Simulation summary

Compound & Space group & Case & Theory & Result \\
\hline
SnSSe & I4$_1$md, #109 & Bi replacing Sn, 1 in every 8 substituted & r2SCAN meta-GGA & cell parameter a 7.593 Å; lattice parameter c 10.78 Å; ⟨d$_{NN}$⟩ (dopant site, 6-fold coordination) 2.806 Å; change in average atomic volume 1.772 % \\
FeB4 & Pnnm & P substituting for B (6-fold site), 12.5% P & DFT (PBEsol) & cell parameter a 5.091 Å; length of lattice vector b 5.494 Å; lattice parameter c 2.969 Å; average distance from the impurity site to its closest neighbour 1.898 Å; change in average atomic volume 15.30 % \\
Cu$_5$Ag$_3$O$_4$ & P2/m, #10 & Mg replacing Ag (site 2 of 3), 1 in every 6 substituted & DFT (PBE) & cell parameter a 4.413 Å; length of lattice vector b 6.029 Å; lattice parameter c 6.928 Å; ⟨d$_{NN}$⟩ (dopant site, 2-fold coordination) 1.917 Å; change in average atomic volume 0.019 % \\
L12 InMg$_3$ & - & - & DFT (PBEsol) & cell parameter a 4.451 Å \\